Computed values

HgGeTe (space group P3m1), neutral missing Hg atom, Hg-rich regime
functional: r²SCAN+rVV10
formation energy: 0.29 eV

CsSbS2 (space group P21/c), neutral missing S atom, S-rich regime
functional: r2SCAN
formation energy: 1.71 eV

HgPrCsTe3 (space group Cmcm), neutral missing Hg atom, Hg-rich regime
functional: r²SCAN+rVV10
formation energy: 1.78 eV

HfRhCu2 (space group P4/mmm), neutral Hf vacancy, Hf-rich
functional: r2SCAN
formation energy: 1.26 eV

cadmium orthoborate (space group P-1), neutral missing O atom, O-rich regime
functional: r2SCAN
formation energy: 4.71 eV

SrSc4Pt5 (space group P4/mmm), neutral Sc vacancy, Sc-rich
functional: r2SCAN
formation energy: 2.78 eV

AlEr4S2 (space group Cmcm), neutral missing S atom, S-rich regime
functional: r2SCAN
formation energy: 5.02 eV

CrVO4-type indium phosphate, neutral missing O atom, O-rich regime
functional: HSE06
formation energy: 4.15 eV

BaTb2PdO5 (space group P4/mbm), neutral O vacancy, O-rich
functional: r2SCAN
formation energy: 4.02 eV

ordered Mg0.75Hg0.25S (space group P-43m), neutral missing Hg atom, Hg-rich regime
functional: r2SCAN
formation energy: 3.76 eV

VLiSiO4 (space group Pnma), neutral missing Si atom, Si-rich regime
functional: r²SCAN+U
formation energy: 5.83 eV

Fe2HoGe2 (space group I4/mmm), neutral missing Fe atom, Fe-rich regime
functional: r2SCAN
formation energy: 1.00 eV

SnPb3Te4 (space group P4/mmm), neutral missing Te atom, Te-rich regime
functional: r²SCAN+rVV10
formation energy: 2.30 eV

TaTe2Cl6 (space group P-1), neutral missing Te atom, Te-rich regime
functional: r²SCAN+rVV10
formation energy: 1.22 eV

InPd7Si2 (space group I4/mmm), neutral missing Pd atom, Pd-rich regime
functional: r2SCAN
formation energy: 1.17 eV

Nb4ScC4 (space group I4/m), neutral missing C atom, C-rich regime
functional: r2SCAN
formation energy: 1.74 eV

Zn4Ir2Pr (space group P42/mnm), neutral missing Pr atom, Pr-rich regime
functional: r2SCAN
formation energy: 4.78 eV

Mo2MgO4 (space group Fd-3m), neutral missing O atom, O-rich regime
functional: r²SCAN+U
formation energy: 5.38 eV

Ni5Fe7 (space group Cmmm), neutral missing Fe atom, Fe-rich regime
functional: r2SCAN
formation energy: 1.66 eV

LiHf3N4 (space group Pm-3m), neutral N vacancy, N-rich
functional: r2SCAN
formation energy: 3.14 eV

ordered CuAlTe0.5S1.5 (space group C2), neutral missing Te atom, Te-rich regime
functional: HSE06
formation energy: 2.81 eV

Bi3Au3Ba (space group P63/m), neutral missing Bi atom, Bi-rich regime
functional: r2SCAN
formation energy: 0.93 eV

TaHf5N3 (space group C2/m), neutral missing N atom, N-rich regime
functional: r2SCAN
formation energy: 3.52 eV

Ti2LaN2 (space group Immm), neutral missing N atom, N-rich regime
functional: r2SCAN
formation energy: 4.67 eV